transition-state theory on r2SCAN+rVV10 gives the reaction MoCl5 → MoCl4* + Cl* at a full inhibitor layer of acetylacetone (enol) (bound by Hacac + OH* → C5H7O2* + H2O; 3.3 per nm²), less one molecule per cell, on amorphous HfO2 with 6.7 OH per nm² (1.19 nm² cell, gas at 10 Pa) (remark: not checked against measurements; from a constrained structure, not a true saddle; one patch of a glass that a learned potential made; the inhibitors move aside, over an unknown barrier; the top may be a constrained point on the way into the layer; with estimated vibrations) a k_B T² d ln k/dT for the reaction from the adsorbed state at 400 °C of 0.30 eV, a log10 k_fwd (k_fwd in s⁻¹, adsorbed reactant) at 400 °C of 9.8 and a base-10 logarithm of the per-site forward rate in s⁻¹ at 400 °C, assuming no reverse reaction of 2.4.
transition-state theory on r2SCAN+rVV10 predicts that the reaction MoF6 → MoF5* + F* at a full inhibitor layer of butanal (bound by butanal → C4H7O* + ½ H2; 4.0 per nm²), less one molecule per cell, on pristine W(110) (supercell area 1.48 nm², p_gas = 10 Pa) (remark: not checked against measurements; with estimated vibrations) has a k_B T² d ln k/dT for the reaction from the adsorbed state at 400 °C of 0.07 eV, a log10 of the prefactor of the reaction from the adsorbed state in s⁻¹ at 400 °C of 13.2, a log10 k_fwd (k_fwd in s⁻¹, adsorbed reactant) at 400 °C of 12.7, a lg(k_rev/s⁻¹), T = 400 °C of 12.0 and a base-10 logarithm of the per-site forward rate in s⁻¹ at 400 °C, assuming no reverse reaction of 4.1.
transition-state theory on rev-vdW-DF2//r2SCAN+rVV10 predicts that the reaction Ru(EtCp)2 → C14H17Ru* + H* (by C-H scission, on the surface's metal atoms; Ru(EtCp)2 = bis(ethylcyclopentadienyl)ruthenium) at a full inhibitor layer of aniline (bound by aniline → C6H6N* + ½ H2; 4.0 per nm²) on Ru(0001), with a quarter layer of O in hcp hollows (2×2) (1.76 nm² cell, gas at 10 Pa) (remark: not checked against measurements; with estimated vibrations) has a k_B T² d ln k/dT for the reaction from the adsorbed state at 250 °C of 1.97 eV, a log10 k_fwd (k_fwd in s⁻¹, adsorbed reactant) at 250 °C of -4.9, a lg(k_rev/s⁻¹), T = 250 °C of 7.9 and a log10 of the reaction probability per surface collision at 250 °C of -18.5.
transition-state theory on rev-vdW-DF2//r2SCAN+rVV10 gives the reaction [C4H3S]* + Ru(tmm)(CO)3 → [C4H3S]Ru(tmm)(CO)2* + CO (Ru(tmm)(CO)3 = tricarbonyl(trimethylenemethane)ruthenium) at a full inhibitor layer of thiophene (bound by thiophene → C4H3S* + ½ H2; 4.7 per nm²) on bare Cu(111) (1.48 nm² cell, gas at 10 Pa) (remark: not checked against measurements; a higher saddle may lie on the way; from a constrained structure, not a true saddle; other bonds change too; the constraint may raise the top; with estimated vibrations) a k_B T² d ln k/dT for the reaction from the adsorbed state at 250 °C of 2.25 eV, a log10 k_fwd (k_fwd in s⁻¹, adsorbed reactant) at 250 °C of -9.1 and a log10 of the reaction probability per surface collision at 250 °C of -23.4.
transition-state theory on HSE06-D3(BJ)//r2SCAN+rVV10 predicts that the reaction O-H* + Ru(EtCp)2 → O-Ru(EtCp)* + EtCpH (Ru(EtCp)2 = bis(ethylcyclopentadienyl)ruthenium) at a full inhibitor layer of benzoic acid (bound by PhCOOH + OH* → C7H5O2* + H2O; 3.4 per nm²), less one molecule per cell, on OH-terminated amorphous SiO2 (4.1 OH nm⁻²) (supercell area 1.45 nm², p_gas = 10 Pa) (remark: not checked against measurements; one patch of a glass that a learned potential made; the slab has a lower form; with estimated vibrations) has a k_B T² d ln k/dT for the reaction from the adsorbed state at 250 °C of 4.09 eV, a log10 k_fwd (k_fwd in s⁻¹, adsorbed reactant) at 250 °C of -28.3, a lg(k_rev/s⁻¹), T = 250 °C of 6.6 and a log10 of the reaction probability per surface collision at 250 °C of -35.5.
transition-state theory on rev-vdW-DF2//r2SCAN+rVV10 gives the reaction Ru(EtCp)2 → C14H17Ru* + H* (by C-H scission, and then H2O leaves to the gas; Ru(EtCp)2 = bis(ethylcyclopentadienyl)ruthenium) at a full inhibitor layer of 3-hexyne (bound by hexyne + H* → C6H11*; 2.8 per nm²) on native copper oxide modeled as Cu2O(100) with 5.6 bridging OH nm⁻² (supercell area 1.43 nm², p_gas = 10 Pa) (remark: not checked against measurements; from a constrained structure, not a true saddle; the highest top is that of the by-product's leaving; with estimated vibrations) a k_B T² d ln k/dT for the reaction from the adsorbed state at 250 °C of 2.37 eV, a log10 k_fwd (k_fwd in s⁻¹, adsorbed reactant) at 250 °C of -8.8 and a log10 of the reaction probability per surface collision at 250 °C of -22.0.
transition-state theory on optB88-vdW//r2SCAN+rVV10 gives the reaction [C8H17O3P]H* + MoO2Cl2 → [C8H17O3P]MoO2Cl* + HCl at a full inhibitor layer of octylphosphonic acid (bound by OctPO3H2 + NH2* → PC8H18O3* + NH3; 4.3 per nm²), less one molecule per cell, on amorphous Si3N4 film surface with NH2 and NH site densities of 4.3 and 4.3 nm⁻², respectively (supercell area 1.16 nm², p_gas = 10 Pa) (remark: not checked against measurements; an unconfirmed saddle; its edge-sharing tetrahedra may be unusually reactive; one patch of a glass that a learned potential made; the reference layer relaxed to a lower form; the slab has a lower form; with estimated vibrations) a k_B T² d ln k/dT for the reaction from the adsorbed state at 400 °C of 0.52 eV, a log10 k_fwd (k_fwd in s⁻¹, adsorbed reactant) at 400 °C of 7.8 and a log10 of the reaction probability per surface collision at 400 °C of -4.8.
transition-state theory on optB88-vdW//r2SCAN+rVV10 gives the reaction Ru(EtCp)(C7H8)* + H2 → RuH(C7H8)* + EtCpH on wurtzite CoO(0001) with 5.7 bridging OH per nm² (a model of cobalt's native oxide), carrying the product of Ru(EtCp)2 → C14H17Ru* + H* (by C-H scission, and then H2O leaves to the gas, taking the surface's OH with it) (supercell area 1.40 nm², p_gas = 10 Pa) (remark: not checked against measurements; a higher saddle may lie on the way; a lower path may exist; a spin crossing wasn't calculated; the precursor's own reaction is doubtful; this method nearly closes the oxide's gap) a k_B T² d ln k/dT for the reaction from the adsorbed state at 250 °C of 1.28 eV, a log10 k_fwd (k_fwd in s⁻¹, adsorbed reactant) at 250 °C of -2.0, a lg(k_rev/s⁻¹), T = 250 °C of 10.3 and a log10 of the reaction probability per surface collision at 250 °C of -15.7.
transition-state theory on optB88-vdW//r2SCAN+rVV10 gives the reaction O-H* + Hf(MeCp)2Me(OMe) → O-Hf(MeCp)2Me* + MeOH (Hf(MeCp)2Me(OMe) = methoxo(methyl)bis(methylcyclopentadienyl)hafnium) on amorphous Si2N2O with 1.7 NH2, 3.4 OH and 3.4 NH per nm² (1.18 nm² cell, gas at 10 Pa) (remark: r2SCAN+rVV10 missed its lab check on sticking probabilities; its edge-sharing tetrahedra may be unusually reactive; one patch of a glass that a learned potential made; the slab has a lower form) a k_B T² d ln k/dT for the reaction from the adsorbed state at 250 °C of 0.63 eV, a log10 k_fwd (k_fwd in s⁻¹, adsorbed reactant) at 250 °C of 5.1, a lg(k_rev/s⁻¹), T = 250 °C of 12.8 and a log10 of the reaction probability per surface collision at 250 °C of -1.6.
transition-state theory on optB88-vdW//r2SCAN+rVV10 predicts that the reaction Ru(tmm)(CO)3 → Ru(tmm)(CO)2* + CO* (Ru(tmm)(CO)3 = tricarbonyl(trimethylenemethane)ruthenium) at a full inhibitor layer of butanoic acid (bound by nPrCOOH → C4H7O2* + ½ H2; 5.6 per nm²) on bare (100) face of TiN (supercell area 1.78 nm², p_gas = 10 Pa) (remark: not checked against measurements; from a constrained structure, not a true saddle; its electronic state is in doubt; with estimated vibrations) has a k_B T² d ln k/dT for the reaction from the adsorbed state at 250 °C of 4.78 eV and a log10 k_fwd (k_fwd in s⁻¹, adsorbed reactant) at 250 °C of -34.8.
transition-state theory on r2SCAN+rVV10 gives the reaction Cl* + SiH3Cl → H* + SiH2Cl2 on Si0.5Ge0.5(100)-(2×1) slab with one Cl adsorbed on each atom of the surface dimers (supercell area 1.22 nm², p_gas = 10 Pa) (remark: this method missed its lab check on sticking probabilities; one random arrangement of the alloy) a k_B T² d ln k/dT for the reaction from the adsorbed state at 250 °C of 1.38 eV, a log10 of the prefactor of the reaction from the adsorbed state in s⁻¹ at 250 °C of 11.0, a log10 k_fwd (k_fwd in s⁻¹, adsorbed reactant) at 250 °C of -2.3, a lg(k_rev/s⁻¹), T = 250 °C of -0.2 and a log10 of the reaction probability per surface collision at 250 °C of -16.2.
transition-state theory on HSE06-D3(BJ)//r2SCAN+rVV10 predicts that the reaction O-H* + MoO2(acac)2 → O-MoO2(acac)* + Hacac (MoO2(acac)2 = bis(acetylacetonato)dioxomolybdenum) at a full inhibitor layer of acetylacetone (enol) (bound by Hacac + OH* → C5H7O2* + H2O; 3.6 per nm²) on OH-terminated amorphous Al2O3 (7.2 OH nm⁻²) (supercell area 1.11 nm², p_gas = 10 Pa) (remark: not checked against measurements; crowded by its periodic images; one patch of a glass that a learned potential made; the slab has a lower form; with estimated vibrations) has a k_B T² d ln k/dT for the reaction from the adsorbed state at 250 °C of 2.67 eV and a log10 k_fwd (k_fwd in s⁻¹, adsorbed reactant) at 250 °C of -15.6.
transition-state theory on optB88-vdW//r2SCAN+rVV10 gives the reaction Mo(NtBu)2(NMe2)* + H2 → MoH(NtBu)2* + HNMe2 on non-crystalline Ta2O5 with 4.7 OH groups per square nanometre and Mo(=NtBu)2(NMe2) grafted onto O by dimethylamine elimination between Mo(=NtBu)2(NMe2)2 and a surface O-H group (supercell area 1.27 nm², p_gas = 10 Pa) (remark: not checked against measurements; one patch of a glass that a learned potential made; the reference surface relaxed to a lower form; the slab has a lower form) a k_B T² d ln k/dT for the reaction from the adsorbed state at 250 °C of 1.12 eV, a log10 k_fwd (k_fwd in s⁻¹, adsorbed reactant) at 250 °C of -0.6, a lg(k_rev/s⁻¹), T = 250 °C of 1.1, an Arrhenius activation energy for desorption of the gaseous product at 250 °C of 1.19 eV, a lg(k_des/s⁻¹) for gaseous product desorption, T = 250 °C of 6.0 and a log10 of the reaction probability per surface collision at 250 °C of -13.5.
transition-state theory on optB88-vdW//r2SCAN+rVV10 predicts that the reaction Mo(CO)6 → Mo(CO)5* + CO* at a full inhibitor layer of butanethiol (bound by BuSH → C4H9S* + ½ H2; 5.9 per nm²) on pristine Mo(110) (supercell area 1.54 nm², p_gas = 10 Pa) (remark: not checked against measurements; a higher saddle may lie on the way; from a constrained structure, not a true saddle; the inhibitors move aside, over an unknown barrier; the top is only an upper limit; the top may be a constrained point on the way into the layer; with estimated vibrations) has a k_B T² d ln k/dT for the reaction from the adsorbed state at 250 °C of 2.36 eV, a log10 k_fwd (k_fwd in s⁻¹, adsorbed reactant) at 250 °C of -12.4 and a log10 of the reaction probability per surface collision at 250 °C of -25.1.
transition-state theory on r2SCAN+rVV10 predicts that the reaction C4H10O3P* + H2 → BuPO3H2 + H* at a full inhibitor layer of butylphosphonic acid (bound by BuPO3H2 + H* → PC4H10O3* + H2; 5.1 per nm²) on H-passivated Si(100)-2×1 with each dimer atom bonded to one H (supercell area 1.18 nm², p_gas = 10 Pa) (remark: this method missed its lab check on layers' densities and losses; an upper limit; from a constrained structure, not a true saddle; with estimated vibrations) has a k_B T² d ln k/dT for the reaction from the adsorbed state at 250 °C of 2.66 eV, a log10 of the prefactor of the reaction from the adsorbed state in s⁻¹ at 250 °C of 10.9, a log10 k_fwd (k_fwd in s⁻¹, adsorbed reactant) at 250 °C of -14.7 and a log10 of the reaction probability per surface collision at 250 °C of -27.1.
transition-state theory on optB88-vdW//r2SCAN+rVV10 predicts that the reaction Ru(dmbd)(CO)3 → Ru(dmbd)(CO)2* + CO* (Ru(dmbd)(CO)3 = tricarbonyl(2,3-dimethylbutadiene)ruthenium) on bare (110) face of NiAl (supercell area 0.92 nm², p_gas = 10 Pa) (remark: r2SCAN+rVV10 missed its lab check on sticking probabilities; a higher saddle may lie on the way; the adsorbed molecule has a nearly broken bond) has a k_B T² d ln k/dT for the reaction from the adsorbed state at 250 °C of 0.01 eV, a log10 k_fwd (k_fwd in s⁻¹, adsorbed reactant) at 250 °C of 12.4 and a base-10 logarithm of the per-site forward rate in s⁻¹ at 250 °C, assuming no reverse reaction of 4.1.